Simulation summary

We ran LAK on r²SCAN geometries on a Ga atom (bonded to 5 O; 3.71 Å from the defect) at an O vacancy (charge +2; the missing O was bonded to 2 Ga and 1 Zn; nearest metals Ga at 2.0 Å, Zn at 2.4 Å, Ga at 2.9 Å, Ga at 3.0 Å and Ga at 3.1 Å) in a-Ga-Zn-O (cation ratio Ga:Zn = 5:1) (remark: such values missed their lab check; a learned potential made the glass; includes a lasting rearrangement of the glass) and found that its quadrupole interaction constant C_Q of the ⁷¹Ga nucleus is -10.8 MHz.